First-principles data

At the r²SCAN0 level, CrVO4-type InPO$_4$ shows a formation enthalpy of -2.32 eV atom⁻¹.